compound  symmetry  method  result
TaSe<sub>2</sub>  Fmm2  r2SCAN+rVV10  hole density of states mass 5.5 m_e; effective density of valence states at 300 K 3.2e+20 per cm³; distance to the next valence band of its spin 0.14 eV
NiRhAs  Pnma  r2SCAN  field gradient Vzz (Ni) 1.02 ×10²¹ V/m²; field gradient's asymmetry (Ni) 0.02; quadrupole coupling size (Ni) 3.98 MHz; highest NQR line (Ni) 1.99 MHz; field gradient Vzz (Rh) -2.26 ×10²¹ V/m²; field gradient's asymmetry (Rh) 0.24
Y<sub>2</sub>Au<sub>2</sub>Al<sub>3</sub>  C2/m  r2SCAN  colour CIELAB (L*) 80; colour CIELAB (a*) 0.00; colour CIELAB (b*) 5; colour CIELAB (C*) 5
K<sub>4</sub>Ac<sub>3</sub>PuS<sub>8</sub>  R-3m  r2SCAN+rVV10  net moment 0.31 μB per atom
Ba3Sr3PuO8  R-3m  r2SCAN  electron density of states mass 1.6 m_e; effective density of conduction states at 300 K 5.2e+19 per cm³; distance to the next conduction band of its spin 0.47 eV; distance to the conduction bottom of the other spin 0.69 eV; hole mass 13 m_e; hole density of states mass 8.4 m_e
MnFe3Co4  Im-3m  r2SCAN  site moments (Mn) 3.30 μB; site moments (Fe) 3.05 μB; site moments (Co) 1.84 μB
BeP<sub>2</sub>  P4<sub>1</sub>2<sub>1</sub>2  r2SCAN shifted to the HSE06 gap  theoretical onset above band gap 0.57 eV; onset of direct absorption at 10 per μm 3.38 eV; direct absorption at 589 nm 0.00 per μm; efficiency of an ideal solar cell 0.5 μm thick by direct absorption 8.2 %
ScTiRuO6  P-31c, No. 163  r2SCAN  Curie Weiss temperature -147 K
Sc<sub>2</sub>(SeO<sub>3</sub>)<sub>2</sub>(SeO<sub>4</sub>)  P2<sub>1</sub>/c  r2SCAN  distance to the next valence band 0.00 eV
Er<sub>2</sub>Mn<sub>2</sub>O<sub>7</sub>  Fd-3m  r2SCAN+U shifted to the HSE06 gap  direct absorption at 589 nm 0.00 per μm; efficiency of an ideal solar cell 0.5 μm thick by direct absorption 7.6 %
CaPd<sub>2</sub>GaSi  P4/nmm  r2SCAN  shear modulus 29.6 GPa; Young's modulus 81.2 GPa; Poisson ratio 0.37; density 6.45 g/cm³; hydrostatic bulk modulus 105 GPa; universal anisotropy index 0.51
C<sub>15</sub>H<sub>9</sub>F<sub>5</sub>N<sub>2</sub>O<sub>2</sub>SSe  P-1  r2SCAN+rVV10  electrons per atom (filled shells, F 2p) 5.3; band centre from the valence band top (filled shells, F 2p) -6.40 eV
MnAlGeO5  Pnnm  r2SCAN+U  elastic constant (C11) 170 GPa; elastic constant (C12) 82.2 GPa; elastic constant (C13) 87.9 GPa; elastic constant (C22) 195 GPa; elastic constant (C23) 83.2 GPa; elastic constant (C33) 286 GPa
MgNi<sub>4</sub>Bi  F-43m  r2SCAN  permittivity at 633 nm (ε1) -9.2; permittivity at 633 nm (ε2) 20
RuOF2  P21/c  r2SCAN  bulk modulus 58 GPa
Cs3GaS3  C2/m  r2SCAN+rVV10  hole mass (at 2° from [101]) 5.1 m_e; hole mass (at 8° from [10−1]) 7.2 m_e; hole mass (along b) 16 m_e
Nb<sub>3</sub>Ir<sub>2</sub>In<sub>3</sub>  P-62m  r2SCAN  quadrupole coupling size (In) 212 MHz; highest NQR line (In) 34.5 MHz
Ba<sub>6</sub>H<sub>8</sub>S  R-3  r2SCAN  volume 24.0 Å³ per atom
Pd8In2S  P4/mmm  HSE06  theoretical band gap with spin-orbit coupling 0.00 eV
CsAsOF<sub>4</sub>  P2<sub>1</sub>/c  r2SCAN shifted to the HSE06 gap  refractive index at 589 nm (at 25° from a) 1.50; refractive index at 589 nm (along b) 1.51; refractive index at 589 nm (at 19° from c) 1.52
Y<sub>2</sub>Rh<sub>3</sub>Ge  P6<sub>3</sub>/mmc  r2SCAN  unscreened plasma energy of free electrons 3.28 eV; least unscreened plasma energy over polarisations 2.50 eV; lowest plasmon 12.22 eV; sunlight absorbed by an opaque piece 41 %; daylight through a 10 nm film 17 %; width of hyperbolic range 0.00 eV
ScPd4Au  Cmmm  r2SCAN  plasma frequency 4.18 eV; rms Fermi velocity 6.09 ×10⁵ m/s; resistivity times mean free path 18.8 ×10⁻¹⁶ Ω m²; lowest plasma frequency 3.95 eV; highest plasma frequency 4.33 eV; resistivity times mean free path along best axis 17.1 ×10⁻¹⁶ Ω m²
C16H22N10O10  P-1  r2SCAN+rVV10  bulk over shear modulus 2.20; longitudinal sound speed 3.73 km/s; transverse sound speed 1.99 km/s; mean sound speed 2.22 km/s; Debye temperature 320 K; minimum lattice thermal conductivity 1.0 W/(m K)
Ba<sub>2</sub>GaTaO<sub>6</sub>  Fm-3m  r2SCAN+SOC  r2SCAN gap with the coupling 4.35 eV